First-principles data

HSE06 on r2SCAN geometries run on an extra Na atom in hydrogenated amorphous silicon carbonitride (SiCN:H) with 39% H, charge 0, mean over cells' lowest sites (remark: not checked against measurements; the glass is a bond-switching model; charge or spin leaves the guest in some cells; the glass settled further in some cells) finished: solution energy referenced to the isolated Na atom = -0.31 eV
r2SCAN run on scandium trialuminide (Al3Sc) [Pm-3m], Na at the Al position (remark: not checked against measurements) finished: defect formation energy of dissolved Na, chemical potentials fixed by bulk Na and bulk Al = 1.74 eV